Simulation summary

Pb3Sn2HgSe6 (space group P-1), Sb at the Pb position (Sb_Pb) (site 2 of 2), site fraction 1/9 by rev-vdW-DF2 (remark: doubtful: it includes the strain energy of another functional's geometry) -> substitution energy 0.8 eV
Ca3Ir2B (space group C2/c) by r2SCAN+SOC -> calculated band gap 0.0 eV